Relaxed structures from a DFT study of Be in place of Ga at the 180° domain wall on (21-30) in wurtzite GaN

They can include metastable forms and reference structures, such as a clean host or a free molecule. Learned potentials proposed many of the starting structures, and made any amorphous part.

The defect with the wall at one place (BeGa107N108, charge -1), relaxed in r2SCAN+rVV10:
216
Lattice="10.3488 0 0 0 8.4054 0 -0.0001 2.9988 28.1843" pbc="T T T"
N 2.779 0.243 0.391
N 7.954 0.243 0.392
Ga 4.756 0.26 0.4
Ga 9.93 0.26 0.401
N 0.191 2.033 0.746
Ga 2.168 2.013 0.748
N 5.366 2.032 0.744
Ga 7.343 2.014 0.748
N 2.774 5.655 1.443
N 7.949 5.655 1.443
Ga 4.755 5.661 1.456
Ga 9.929 5.661 1.458
Ga 2.147 7.443 1.754
Ga 7.321 7.443 1.754
N 0.206 7.453 1.764
N 5.381 7.452 1.763
N 2.789 2.65 2.458
Ga 4.732 2.649 2.456
Ga 9.907 2.649 2.458
N 7.964 2.65 2.458
N 0.203 4.443 2.81
Ga 2.147 4.448 2.804
N 5.377 4.443 2.807
Ga 7.322 4.448 2.804
N 2.784 8.051 3.493
Ga 4.732 8.055 3.505
N 7.959 8.051 3.492
Ga 9.907 8.055 3.507
N 0.198 1.45 3.846
N 5.372 1.449 3.843
Ga 2.147 1.445 3.852
Ga 7.322 1.445 3.851
N 2.785 5.045 4.538
Ga 4.733 5.047 4.548
N 7.96 5.046 4.537
Ga 9.908 5.047 4.553
Ga 2.149 6.85 4.888
N 5.373 6.849 4.88
Ga 7.325 6.85 4.887
N 0.198 6.85 4.884
N 2.786 2.046 5.578
Ga 4.736 2.046 5.586
N 7.961 2.046 5.577
Ga 9.911 2.047 5.591
N 0.198 3.849 5.934
Ga 2.148 3.848 5.936
N 5.374 3.847 5.926
Ga 7.325 3.848 5.936
N 2.787 7.448 6.616
Ga 4.737 7.448 6.626
N 7.961 7.449 6.615
Ga 9.912 7.449 6.631
N 0.199 0.846 6.97
Ga 2.149 0.845 6.976
N 5.375 0.844 6.964
Ga 7.325 0.845 6.976
N 2.787 4.446 7.662
Ga 4.737 4.446 7.672
N 7.963 4.446 7.66
Ga 9.913 4.446 7.687
Ga 2.149 6.249 8.017
N 5.376 6.248 8.004
Ga 7.327 6.249 8.016
N 0.2 6.252 8.011
N 2.79 1.444 8.699
Ga 4.739 1.444 8.71
N 7.964 1.444 8.698
Ga 9.915 1.446 8.722
N 5.377 3.245 9.045
N 0.201 3.246 9.065
Ga 2.148 3.245 9.064
Ga 7.33 3.246 9.063
N 2.791 6.85 9.739
N 7.964 6.85 9.737
Ga 4.74 6.849 9.75
Ga 9.916 6.853 9.764
N 5.379 8.649 10.086
N 0.202 8.658 10.102
Ga 2.149 8.652 10.102
Ga 7.331 8.653 10.102
N 2.792 3.838 10.786
Ga 4.743 3.837 10.796
N 7.97 3.847 10.777
Ga 9.923 3.826 10.846
N 0.208 5.643 11.122
Ga 2.153 5.641 11.133
N 5.379 5.643 11.122
Ga 7.332 5.643 11.133
N 7.97 9.246 11.822
N 2.792 9.256 11.824
Ga 4.745 9.258 11.832
Ga 9.925 9.282 11.868
Ga 2.101 2.65 12.188
N 5.408 2.644 12.165
Ga 7.376 2.656 12.203
N 0.169 2.672 12.268
N 2.792 6.232 12.862
Ga 4.742 6.239 12.865
N 7.969 6.244 12.854
Ga 9.923 6.199 12.883
N 0.206 8.02 13.205
Ga 2.148 8.033 13.198
N 5.378 8.042 13.204
Ga 7.332 8.038 13.203
N 2.823 3.249 13.886
Ga 4.751 3.244 13.899
Be 9.909 3.239 13.904
N 8.095 3.252 13.89
N 0.168 4.925 14.215
Ga 2.096 5.009 14.234
N 5.41 5.034 14.235
Ga 7.372 5.002 14.233
N 7.978 8.648 14.934
N 2.797 8.657 14.929
Ga 4.739 8.668 14.94
Ga 9.922 8.701 14.924
Ga 2.112 2.043 15.197
N 5.403 2.035 15.24
N 0.148 2.109 15.164
Ga 7.407 2.061 15.213
Ga 9.936 5.65 15.894
N 2.779 5.656 15.933
Ga 4.758 5.674 15.928
N 7.954 5.665 15.949
N 0.19 7.443 16.276
Ga 2.163 7.428 16.269
N 5.366 7.447 16.296
Ga 7.348 7.434 16.278
Ga 0.227 2.662 17.017
N 2.215 2.64 17.064
N 7.416 2.65 17.084
Ga 5.447 2.657 17.067
Ga 2.836 4.404 17.411
N 4.817 4.425 17.427
Ga 8.028 4.421 17.424
N 9.997 4.435 17.43
Ga 0.252 8.055 18.112
N 2.235 8.053 18.123
Ga 5.43 8.061 18.129
N 7.409 8.058 18.132
Ga 2.857 9.845 18.409
Ga 8.044 9.843 18.426
N 4.803 9.853 18.442
N 9.982 9.852 18.43
Ga 0.282 5.047 19.12
N 2.225 5.049 19.14
Ga 5.453 5.047 19.123
N 7.396 5.053 19.147
Ga 2.864 6.847 19.468
N 4.809 6.841 19.493
Ga 8.041 6.849 19.474
N 9.985 6.843 19.49
N 2.229 10.449 20.172
Ga 0.281 10.454 20.157
Ga 5.453 10.453 20.17
N 7.402 10.451 20.18
Ga 2.866 3.843 20.514
N 4.815 3.847 20.528
Ga 8.041 3.844 20.518
N 9.99 3.847 20.525
Ga 0.281 7.448 21.212
N 2.229 7.445 21.22
Ga 5.455 7.447 21.217
N 7.403 7.447 21.224
Ga 2.864 9.249 21.551
N 4.816 9.249 21.566
Ga 8.04 9.25 21.556
N 9.992 9.252 21.561
Ga 0.28 4.444 22.251
N 2.23 4.445 22.259
Ga 5.454 4.444 22.253
N 7.404 4.446 22.262
Ga 2.866 6.247 22.599
N 4.817 6.246 22.61
Ga 8.042 6.247 22.602
N 9.992 6.247 22.608
Ga 0.279 9.849 23.294
N 2.23 9.848 23.3
Ga 5.453 9.848 23.297
N 7.404 9.848 23.303
Ga 2.869 3.245 23.636
N 4.817 3.246 23.649
Ga 8.044 3.245 23.638
N 9.992 3.247 23.648
Ga 0.281 6.848 24.335
N 2.23 6.843 24.342
Ga 5.455 6.848 24.337
N 7.405 6.844 24.344
Ga 2.869 8.644 24.679
N 4.818 8.647 24.692
Ga 8.045 8.644 24.68
N 9.993 8.648 24.69
Ga 0.281 3.844 25.383
N 2.225 3.849 25.377
Ga 5.455 3.844 25.383
N 7.399 3.85 25.378
Ga 2.87 5.643 25.73
N 4.813 5.642 25.728
Ga 8.044 5.644 25.731
N 9.987 5.643 25.728
N 2.221 9.245 26.421
N 7.396 9.245 26.422
Ga 0.281 9.255 26.431
Ga 5.455 9.255 26.431
Ga 2.847 11.037 26.729
N 4.828 11.042 26.743
Ga 8.022 11.037 26.73
N 10.002 11.042 26.743
Ga 0.259 6.279 27.439
N 2.236 6.26 27.441
Ga 5.434 6.279 27.439
N 7.411 6.26 27.442
Ga 2.846 8.033 27.785
N 4.822 8.05 27.793
Ga 8.021 8.033 27.786
N 9.997 8.05 27.794

The defect with the wall at one place (BeGa107N108, charge -1), relaxed in r2SCAN+rVV10:
216
Lattice="10.3488 0 0 0 8.4054 0 -0.0001 2.9988 28.1843" pbc="T T T"
N 2.779 0.243 0.392
N 7.954 0.243 0.392
Ga 4.755 0.26 0.401
Ga 9.93 0.26 0.401
N 0.191 2.033 0.745
Ga 2.168 2.014 0.748
N 5.365 2.032 0.744
Ga 7.343 2.014 0.748
N 2.773 5.656 1.443
N 7.948 5.656 1.443
Ga 4.754 5.661 1.457
Ga 9.929 5.661 1.458
Ga 2.146 7.443 1.755
Ga 7.321 7.443 1.754
N 0.206 7.453 1.765
N 5.38 7.452 1.763
Ga 4.732 2.649 2.456
Ga 9.906 2.649 2.457
N 2.789 2.65 2.458
N 7.963 2.65 2.458
N 0.202 4.443 2.811
Ga 2.147 4.448 2.804
N 5.377 4.443 2.808
Ga 7.322 4.448 2.803
N 2.784 8.051 3.493
Ga 4.732 8.055 3.505
N 7.958 8.051 3.492
Ga 9.906 8.055 3.507
N 0.197 1.45 3.846
N 5.372 1.449 3.843
Ga 2.147 1.445 3.851
Ga 7.322 1.445 3.85
N 2.784 5.045 4.538
Ga 4.733 5.047 4.549
N 7.959 5.046 4.537
Ga 9.908 5.047 4.553
Ga 2.149 6.85 4.888
N 5.372 6.849 4.881
Ga 7.324 6.85 4.887
N 0.198 6.85 4.883
N 2.785 2.046 5.577
Ga 4.735 2.046 5.585
N 7.96 2.046 5.576
Ga 9.91 2.047 5.59
N 0.198 3.849 5.934
Ga 2.148 3.848 5.937
N 5.373 3.847 5.926
Ga 7.324 3.848 5.935
N 2.786 7.448 6.616
Ga 4.736 7.448 6.626
N 7.961 7.449 6.615
Ga 9.911 7.449 6.631
N 0.199 0.846 6.969
Ga 2.148 0.845 6.976
N 5.374 0.845 6.963
Ga 7.325 0.845 6.974
N 2.786 4.446 7.663
Ga 4.736 4.446 7.672
N 7.962 4.446 7.66
Ga 9.912 4.446 7.688
Ga 2.149 6.249 8.018
N 5.375 6.248 8.004
Ga 7.326 6.249 8.015
N 0.199 6.252 8.01
N 2.789 1.444 8.698
Ga 4.738 1.444 8.709
N 7.963 1.445 8.696
Ga 9.914 1.447 8.72
N 5.377 3.245 9.046
N 0.2 3.246 9.066
Ga 2.148 3.245 9.066
Ga 7.329 3.246 9.063
N 2.79 6.85 9.74
N 7.964 6.85 9.737
Ga 4.739 6.848 9.751
Ga 9.915 6.853 9.764
N 5.378 8.649 10.084
N 0.201 8.658 10.1
Ga 2.148 8.653 10.1
Ga 7.33 8.652 10.099
N 2.79 3.837 10.789
Ga 4.742 3.837 10.797
N 7.969 3.846 10.777
Ga 9.922 3.828 10.846
N 0.208 5.644 11.123
Ga 2.152 5.641 11.135
N 5.378 5.644 11.124
Ga 7.332 5.643 11.133
N 7.97 9.246 11.817
N 2.791 9.256 11.821
Ga 4.742 9.258 11.828
Ga 9.924 9.282 11.864
Ga 2.102 2.648 12.196
N 5.407 2.642 12.166
Ga 7.377 2.654 12.204
N 0.167 2.673 12.27
N 2.792 6.235 12.865
Ga 4.744 6.238 12.871
N 7.969 6.245 12.855
Ga 9.925 6.199 12.886
N 0.206 8.022 13.199
Ga 2.149 8.039 13.198
N 5.378 8.045 13.2
Ga 7.333 8.041 13.198
N 2.817 3.24 13.893
Ga 4.75 3.246 13.892
N 8.087 3.242 13.893
Be 9.911 3.244 13.889
N 0.164 4.928 14.217
Ga 2.097 5.007 14.226
N 5.406 5.037 14.241
Ga 7.374 5 14.226
N 2.795 8.664 14.927
Ga 4.74 8.659 14.934
N 7.974 8.653 14.926
Ga 9.923 8.693 14.916
N 0.169 2.105 15.185
Ga 7.37 2.065 15.242
N 5.409 2.041 15.271
Ga 2.097 2.056 15.253
Ga 9.92 5.624 15.926
N 2.795 5.639 15.957
Ga 4.737 5.649 15.963
N 7.975 5.647 15.973
N 0.186 7.434 16.265
Ga 2.163 7.43 16.256
N 5.364 7.437 16.286
Ga 7.351 7.434 16.264
Ga 9.931 2.684 16.911
N 2.779 2.656 16.973
Ga 4.758 2.675 16.964
N 7.953 2.664 16.986
N 0.194 4.448 17.333
Ga 2.165 4.427 17.314
N 5.365 4.447 17.337
Ga 7.346 4.433 17.318
N 2.23 8.042 18.114
Ga 0.251 8.058 18.098
Ga 5.434 8.064 18.115
N 7.408 8.05 18.12
N 10.003 9.838 18.445
Ga 2.839 9.816 18.452
N 4.817 9.833 18.468
Ga 8.03 9.822 18.453
Ga 0.254 5.057 19.16
N 2.237 5.053 19.169
Ga 5.43 5.058 19.17
N 7.409 5.056 19.172
Ga 2.864 6.84 19.463
Ga 8.041 6.842 19.466
N 4.806 6.85 19.49
N 9.981 6.85 19.485
Ga 0.279 10.451 20.151
N 2.223 10.452 20.18
Ga 5.457 10.451 20.165
N 7.4 10.453 20.181
Ga 2.865 3.844 20.511
N 4.81 3.839 20.533
Ga 8.041 3.845 20.512
N 9.985 3.839 20.529
N 2.229 7.449 21.218
N 7.403 7.45 21.22
Ga 0.281 7.453 21.211
Ga 5.456 7.453 21.216
Ga 2.866 9.248 21.558
Ga 8.042 9.249 21.559
N 4.816 9.252 21.57
N 9.992 9.254 21.564
Ga 0.281 4.443 22.255
N 2.229 4.443 22.261
Ga 5.456 4.444 22.258
N 7.404 4.444 22.262
Ga 2.865 6.247 22.596
N 4.816 6.246 22.607
Ga 8.04 6.247 22.597
N 9.992 6.247 22.605
Ga 0.278 9.849 23.295
N 2.23 9.849 23.303
Ga 5.453 9.849 23.299
N 7.404 9.849 23.304
Ga 2.869 3.246 23.639
Ga 8.043 3.246 23.639
N 9.992 3.247 23.649
N 4.817 3.246 23.651
Ga 0.281 6.848 24.334
N 2.23 6.843 24.341
Ga 5.455 6.848 24.335
N 7.404 6.843 24.341
Ga 2.869 8.643 24.68
N 4.818 8.647 24.693
Ga 8.044 8.643 24.68
N 9.993 8.648 24.691
Ga 0.281 3.845 25.384
N 2.225 3.85 25.379
Ga 5.455 3.845 25.385
N 7.399 3.85 25.38
Ga 2.869 5.644 25.73
N 4.812 5.643 25.728
Ga 8.044 5.644 25.73
N 9.987 5.643 25.727
N 2.221 9.245 26.422
N 7.396 9.245 26.422
Ga 0.28 9.255 26.431
Ga 5.455 9.255 26.432
Ga 2.847 11.037 26.73
N 4.827 11.042 26.744
Ga 8.022 11.037 26.73
N 10.002 11.042 26.744
Ga 0.259 6.279 27.438
N 2.236 6.26 27.441
Ga 5.433 6.279 27.439
N 7.41 6.261 27.441
Ga 2.845 8.033 27.786
N 4.822 8.05 27.794
Ga 8.021 8.033 27.786
N 9.997 8.05 27.794
